r²SCAN+rVV10//rev-vdW-DF2 gives CH3OH* → CH3* + OH* on ruthenium(0001) with a preadsorbed chd layer of 1.9 molecules per nm² (1.59 nm² cell, chd: 1,3-cyclohexadiene) (remark: the same calculation in rev-vdW-DF2 missed its lab check on clean surfaces' barriers; a structure isn't fully relaxed) an energy barrier for the surface reaction from the adsorbed initial state of 1.41 eV, an activation barrier for the back reaction starting from separately adsorbed products of 2.51 eV and an Ea,app (from the gas-phase reactant) of 0.70 eV.

r²SCAN+rVV10//rev-vdW-DF2 gives the reaction Rh(C2H4)2(Cp)* → Rh(cyclo[CCHCHCHCH])(C2H4)2* + H* on Rh(211) (remark: the same calculation in rev-vdW-DF2 missed its lab check; an adsorbate's ring lies on the surface, and has nearly left its metal; the barrier may be far too high, as the path may not begin at the reactant's lowest pose; only an estimate, as no saddle converged; the slab's lower magnetic state isn't used) an energy barrier for the surface reaction from the adsorbed initial state of 0.46 eV.

r²SCAN+rVV10//rev-vdW-DF2 gives the reaction CH2CH(O)CCH* → CHCCH(CH)O* + H* on Ir(100) (remark: the same calculation in rev-vdW-DF2 missed its lab check) an energy barrier for the surface reaction from the adsorbed initial state of 0.45 eV.